DFT results

tetragonal AlNi₆Zr [P4/mmm, No. 123]
functional: EAM (force field)
G_Hill: 46.42 GPa
VRH Young's modulus: 123.9 GPa
second-order elastic constant C11: 159.0 GPa
second-order elastic constant C12: 111.5 GPa
second-order elastic constant C13: 105.9 GPa
second-order elastic constant C33: 159.4 GPa

cubic ordered Hf₀.₅Ti₀.₅Ru [Fm3̄m, No. 225]
functional: PBEsol
DOS within ~0.2 eV of EF: 0.217 states/eV per atom

tetragonal AgNb [P4/nmm, No. 129]
functional: TM
enthalpy of formation: 0.1 eV atom⁻¹

tetragonal Cl₄K₂S [I4/mmm, No. 139]
functional: PBEsol
remark: doubtful
conduction-band effective mass: 0.79 m₀

Mg8Ni3Rh [C2/m]
functional: r2SCAN
volume: 17 Å^3/atom

orthorhombic O₂Sr [Immm, No. 71]
functional: r2SCAN+D3(BJ)-ATM
average high-frequency dielectric constant: 2.975
n_avg (long-wavelength limit, mean over directions): 1.725

RbAu3S2 [P-3m1], on the lattice of RbAu3Se2
functional: mBEEF
calculated bandgap: 2.4 eV

rhombohedral AgAuIn [R3̄m, No. 166]
functional: r2SCAN
remark: without LO-TO splitting
ω_max(Γ): 147 cm-1

tetragonal AsCu₃S₄
functional: r2SCAN+rVV10
enthalpy of formation: -0.3 eV atom⁻¹
measured: AsCu3S4 (phase not stated): formation enthalpy -172.2 kJ/mol (298 K, EMF)

tetragonal Au₃Zr₂ [P4/nmm, No. 129]
functional: MACE-MPA-0 (machine-learned potential)
second-order elastic constant C11: 125.0 GPa
second-order elastic constant C12: 128.4 GPa
second-order elastic constant C13: 110.6 GPa
second-order elastic constant C33: 231.6 GPa
second-order elastic constant C44: 53.89 GPa

CsHSe [I4mm]
functional: vdW-DF2
enthalpy of formation: -0.8 eV atom⁻¹
measured: CsHSe (Pm-3m): formation enthalpy -36.7 kcal/mol (298 K)

ScIrGa2 [Cmcm], +1.5% uniaxial strain along [010]
functional: PBEsol
DOS within ~0.2 eV of EF: 0.613 states/eV per atom
elastic strain energy: 1.606 meV per atom
σ (uniaxial, tension positive): 1.987 GPa